Computed values

crystal  space group  case  functional  remark  result
amorphous InGaZnO4 (cooled at 3 K/ps)  -  O atom (bonded to 1 In, 1 Ga and 1 Zn at 1.83 to 2.10 Å), defect-free, quenched sample 8  r²SCAN with semicore states  such values missed their lab check; a learned potential made the glass  quadrupole coupling C_Q of ¹⁷O 5.46 MHz
the reaction SiFI2* → SiFI* + I* on Co/Si-terminated CoSi(100)  -  -  rev-vdW-DF2  this method missed its lab check  activation barrier from the adsorbed reactant 0.23 eV
gas-phase abstraction from IrCl3 by CH3 to form IrCl2 and CH3Cl  -  -  r²SCAN-D4//ωB97X-D3(BJ)  the same calculation in ωB97M-V missed its lab check on transition metals' reaction enthalpies; strong spin-orbit coupling is left out  reaction enthalpy at 298 K -76.1 kJ/mol
zincblende Al0.75Sc0.25N with 2.08% of the cations replaced by Mg and 2.08% of the anions by O  -  fully relaxed, single Al35Sc12MgN47O SQS  r²SCAN+rVV10  -  mean Bader charge of Al 2.48 e; mean Bader charge of Sc 1.87 e; mean Bader charge of Mg 1.69 e; mean Bader charge of N -2.33 e; mean Bader charge of O -1.59 e
SiH2F2* → SiHF2* + H* on the Si-terminated CoSi2(111) surface  -  -  harmonic transition-state theory on RPBE//rev-vdW-DF2  the saddle is mainly another motion than the bond's breaking  log10 of the forward rate constant in s⁻¹ (200 °C) 7.0; log10 of the forward rate constant in s⁻¹ (300 °C) 7.8; log10 of the forward rate constant in s⁻¹ (400 °C) 8.4; log10 of the backward rate constant in s⁻¹ (300 °C, per site at unit coverages) 2.4; log10 of the reaction probability per collision from the gas (300 °C) -8.3
surface reaction AlHCl_ads → AlCl_ads + H_ads on single-crystal Rh(111)  -  -  harmonic transition-state theory on RPBE//rev-vdW-DF2  a bond is so stretched that an adsorbate may be little more than its pieces  log10 of the forward rate constant in s⁻¹ (200 °C) 13.0; log10 of the forward rate constant in s⁻¹ (300 °C) 13.1; log10 of the forward rate constant in s⁻¹ (400 °C) 13.1
zinc-blende SiC (3C, F-43m) with 3.7% P substitution on the Si sublattice (1.8×10²¹ dopants/cm³)  -  periodically doped with neutral impurities, r2SCAN cell parameters from before doping, excluding SOC  DFT-r2SCAN  the same calculation in HSE06 missed its lab check  optical effective mass (undoped host with as many electrons in rigid bands) 0.381 m_e; unscreened plasma energy (undoped host with as many electrons in rigid bands) 2.55 eV
a-Si3N4 with an areal density of 4.3 per nm² for NH2 and 4.3 per nm² for NH  -  reaction [CH3O3S]* + HfCl4 → Cl* + [CH3O3S]HfCl3 at a full inhibitor layer of methanesulfonic acid (bound by MeSO3H + NH2* → CH3SO3* + NH3; 3.4 per nm²), less one molecule per cell,, in-plane cell area 1.16 nm²  ωB97M-V//r²SCAN+rVV10  not checked against measurements; its edge-sharing tetrahedra may be unusually reactive; one patch of a glass that a learned potential made; the slab has a lower form  transition-state energy (relative to the separated reactants) 0.60 eV; activation barrier (from the adsorbed state) 1.92 eV; reaction energy (from the separated reactants to the adsorbed products) 0.19 eV; reaction energy (from the separated reactants to the separated products) 0.51 eV
amorphous In-Ga-Zn-O (In:Ga:Zn = 2:1:2)  -  H that isn't a hydroxyl's at interstitial H (charge 0; with a neutral H atom or a hole on O)  HSE06 on r²SCAN geometries  a learned potential made the glass; such forms are almost never the stable ones; most sites ionize in HSE06  isotropic ¹H hyperfine coupling (mean over 6 sites) 886 MHz; isotropic ¹H hyperfine coupling (lowest of 6 sites) 639 MHz; isotropic ¹H hyperfine coupling (highest of 6 sites) 1060 MHz; scatter (1σ) of the isotropic ¹H hyperfine coupling (over 6 sites) 155 MHz
gaseous Ni(C2H4)(CO)2  -  name: dicarbonyl(ethylene)nickel  ωB97X-D3(BJ)  -  Hirshfeld charge on the Ni atom 0.03 e; Hirshfeld charge on the ethylene ligand -0.03 e; Hirshfeld charge on each carbonyl ligand 0.00 e
OH-covered a-SiO2 with 4.1 OH sites per nm²  -  reaction O-H* + SiHCl3 → O-SiCl3* + H2 (first ligand exchange), A_cell = 1.45 nm²  r²SCAN+rVV10  one patch of a glass that a learned potential made; so low a frequency is only rough  lower bound on the transition state's imaginary frequency 182 cm-1
TiF4⁻ formation through loss of neutral C2H4 in DEA to gaseous TiF4(C2H4)  -  -  B2GP-PLYP-D3(BJ)//ωB97X-D3(BJ)  not checked against measurements  thermochemical threshold energy at 0 K -1.47 eV
pre-reactive complex in the gas-phase reaction of MoOF4 with Si(OH)(OSiH3)3 to give MoO(OH)F3 and SiF(OSiH3)3  -  singlet; second reactant: a molecular model of a lone silanol; surface modeled: silica  ωB97X-D3(BJ)  -  entropy at 298 K and 1 bar relative to the separated reactants -181.5 J/(mol K); total Hirshfeld charge on the first reactant's atoms -0.07 e
the aqueous cleavage of the Ga-O bond of Ga(OH)2(H2O)-OSi(OH)3 (a cluster model of a silicate of Ga) by F⁻  -  3 further explicit waters, etchant at 1 mol/L, a path on which the metal first binds the new group  PBE0-D3(BJ)/SMD//B3LYP-D4  this method missed its lab check; the metal has fewer neighbors than in many solids, so may react far more easily than its film; the metal may hold too few waters; ωB97M-V's barriers on metals are below measured ones; forms with a further bridge, which can be much lower, were left out  Gibbs energy barrier at 25 °C (largest rise from the reactants or any minimum reached first) 54.4 kJ/mol; log10 of the Eyring rate per bond in s⁻¹ (25 °C, 1 mol/L of etchant) 3.3
clean Cu(111)  -  (cyclopentadienyl)tris(dimethylamido)hafnium adsorbed on a full inhibitor layer of ethanethiol (bound by EtSH → C2H5S* + ½ H2; 6.1 per nm²), at a gas pressure of 10 Pa, in a 1.48 nm² simulation cell  transition-state theory on optB88-vdW//r²SCAN+rVV10  not checked against measurements; with estimated vibrations  log10 of the equilibrium fractional coverage by the intact molecule, ignoring reactions (250 °C) -9.3
Hf0.5Zr0.5O2 (polar orthorhombic, Pca2_1) co-doped with Al on 6.25% and Sc on 6.25% of cation sites, with charge-compensating vacancies on 3.12% of the O sublattice  -  fully relaxed, single Hf14Zr14Al2Sc2O62 SQS  r²SCAN+rVV10  not checked against measurements; a more distorted form of the stress-free polar phase is lower  calculated band gap (counting any defect levels) 3.95 eV
Al2O3 (amorphous, 7.2 surface F per nm²)  -  surface Al atom (bonded to 4 O and F, and to N of the adsorbate; 1.7 Å below the adsorbate-free surface's top heavy atom) beside intact adsorbed aniline, 0.90 nm⁻² coverage  r²SCAN on r²SCAN+rVV10 geometries  one small patch, and a learned potential made the glass; the surface is metastable, as it has a lower form; a bond of the surface opens  Bader charge of Al (ground state) 2.51 e; Bader charge of Al (with the core hole, counting its charge) 2.94 e
amorphous In-Ga-Zn-O (In:Ga:Zn = 5:1:3)  -  In atom (bonded to 5 O at 2.02 to 2.25 Å), defect-free, melt-quenched sample 2  r²SCAN with semicore states  such values missed their lab check, which had only other elements; a learned potential made the glass; the sign means little, as η is near 1  quadrupole coupling C_Q of ¹¹⁵In 218 MHz
otherwise H-terminated Si(001)-(2×1)  -  reaction CH3* + H* → CH4(g) (recombinative desorption) at the two atoms of one dimer (Si-CH3 and Ge-H), in-plane supercell area 2.36 nm²  rev-vdW-DF2//r²SCAN+rVV10  not checked against measurements; other bonds change too; the surface rearranged as it relaxed  reaction energy (to the separated products) 1.34 eV; reaction energy (to the adsorbed products, before desorption) 1.18 eV; desorption energy of the gaseous product 0.17 eV
reaction Al(N(CH3)2)2(CH3)* → Al(N(CH3)2)2* + CH3* on Al-terminated Al3Ti(110)  -  -  RPBE//rev-vdW-DF2  -  activation barrier from the adsorbed reactant 0.68 eV; energy of the transition state relative to the gas-phase reactant -0.42 eV
L12 Al3Sc(111) / 11 atomic planes of N-terminated rock-salt TiN(111) / L12 Al3Sc(111) junction  -  bottom → top, 1:4:1 in-plane cells, strain ε_max = 2.3%, 0° between close-packed rows, aligned leads  RPBE  the same calculation in r2SCAN missed its lab check; an idealized interface  work of adhesion (between the TiN and the upper Al3Sc) 3.64 J/m²
gas-phase dissociation ZnMe2(py) → ZnMe2 + pyridine  -  py: pyridine  ωB97M-V//ωB97X-D3(BJ)  not checked against measurements  bond dissociation energy at 0 K 0.38 eV
the gas-phase reaction Pt(acac)2 → Pt(CH3C(O)CHCO)(acac) + CH3  -  acac: acetylacetonate  CCSD(T)//PBE0-D3(BJ)  not checked against measurements  reaction enthalpy at 298 K 335.7 kJ/mol
the aqueous equilibrium [Cu(H2O)6]²⁺ + CH3S⁻ ⇌ [Cu(CH3S)(H2O)4]⁺ + 2 H2O  -  ligand, in any protonation state: methanethiolate  ωB97M-V/SMD//B3LYP-D4 with 12 explicit outer waters  this method missed its lab check; the method's mean absolute error on like measurements is 1.8 log units; a structure keeps a stray imaginary mode  log10 of the binding constant at 25 °C 10.1; standard Gibbs energy of reaction at 25 °C -57.5 kJ/mol
IrF adsorbed on Ir(211) with an H precoverage of 5.5 nm⁻²  -  slab cell with a surface area of 1.09 nm²  rev-vdW-DF2  this method missed its lab check on clean surfaces  formation energy (against Ir(s), HF(g) and H2(g)) 0.35 eV; change in adsorption energy from the clean surface (positive if weaker) 0.59 eV
reaction CH3C(CH2)NC(CH3)NCCH2(a) → CH2C(CH2)NC(CH3)NCCH2(a) + H(a) on δ-Ni2Si(100), Ni termination, b < a < c axis convention  -  -  rev-vdW-DF2  this method missed its lab check  activation barrier from the adsorbed reactant 0.72 eV; energy of the transition state relative to the gas-phase reactant -2.85 eV
Zn4SeS3  P-43m  As(Se), alloy with ordered site occupancies  DD-RSH-CAM  -  distance from the As atom to its nearest neighbour, Zn (charge 0) 2.43 Å; displacement of the As atom from the lattice site (charge 0) 0.03 Å; distance from the As atom to its nearest neighbour, Zn (charge -1) 2.35 Å; displacement of the As atom from the lattice site (charge -1) 0.01 Å
amorphous Ta2O5 with 4.7 OH per 100 Å² of surface  -  reaction O-[C5H13O2Si]* + Hf(NMe2)4 → O-Hf(NMe2)3* + [C5H13O2Si]NMe2 (Hf(NMe2)4 = tetrakis(dimethylamido)hafnium) at a full inhibitor layer of trimethoxy(propyl)silane (bound by Si(nPr)(OMe)3 + H* → SiC5H13O2* + CH4O; 1.6 per nm²), less one molecule per cell,, at a gas pressure of 10 Pa, in a 1.27 nm² simulation cell  transition-state theory on optB88-vdW//r²SCAN+rVV10  not checked against measurements; from a constrained structure, not a true saddle; one patch of a glass that a learned potential made; other bonds change too; the slab has a lower form; with estimated vibrations  log10 of the net rate per site in s⁻¹, ignoring competing reactions (150 °C) -14.0; log10 of the net rate per site in s⁻¹, ignoring competing reactions (250 °C) -12.6; log10 of the net rate per site in s⁻¹, ignoring competing reactions (350 °C) -11.7
RhAl  Pm-3m  Al vacancy at an APB lying on the (110) plane, fault vector 1/2[1-11], slid laterally off the ideal configuration  RPBE on r²SCAN geometries  not checked against measurements; the reference site may not be converged  segregation energy (on the site nearest the fault plane, negative if bound) 1.086 eV; segregation energy (on the lowest site near the fault, negative if bound) 0.455 eV
c-Si  -  diffusion of silicon-site boron via silicon vacancies, path: the lowest for long-range travel, charge -1  DFT-PBEsol  a rival form or path lies close; the same calculation in r2SCAN missed its lab check  migration volume (positive if pressure raises the barrier) -13.9 Å³; slope of the migration barrier with tensile biaxial strain in the (001) plane (minimum over orientations) 87 meV/%; slope of the migration barrier with tensile biaxial strain in the (001) plane (maximum over orientations) 121 meV/%; slope of the migration barrier with tensile strain under uniaxial stress along [110] (minimum over orientations) -64 meV/%; slope of the migration barrier with tensile strain under uniaxial stress along [110] (maximum over orientations) 176 meV/%
SiBr2I* → SiBrI* + Br* on the Si-terminated NbSi2(10-12) surface  -  -  optB88-vdW//rev-vdW-DF2  not checked against measurements  reaction energy (each species adsorbed separately) -0.35 eV
gaseous SO3  -  name: sulfur trioxide  ωB97M-V//ωB97X-D3(BJ)  not checked against measurements  adiabatic ionization energy 12.87 eV; vertical electron affinity 0.54 eV; anion vertical detachment energy 3.48 eV